DFT results

TiSe3 (P21/m), (101) surface / r2SCAN+D4 / surface formation energy: 0.23 J/m^2